Q: What does RPBE on r2SCAN geometries give for one impact of a neutral 25 eV Ne atom on MoS2 monolayer (incident along the normal, aimed at a point 0.1 Å from the highest Mo atom, on a line that passes 1.77 Å from S at the top and 1.80 Å from S at the top, slab at 0 K, at the moment of the greatest force on the projectile) (remark: not checked against measurements; one trajectory, not a mean)?
A: The potential energy (relative to the slab at rest and the projectile far away) is 19.49 eV.

Q: What does HSE06 give for a regular As–As bond carrying 2 additional F atoms, near the Al2O3/As-terminated In0.5Ga0.5As(001) interface (In0.5Ga0.5As side of interface 2 with Al2O3 (lower In0.5Ga0.5As(001) face, As-terminated), distance 1.2 Å) (remark: one site in one model; the passivant doesn't stay bonded at the defect)?
A: The net spin moment (charge state -1) is 1 μB and the largest Hirshfeld spin of one atom, on As (charge state -1) is 0.74 μB.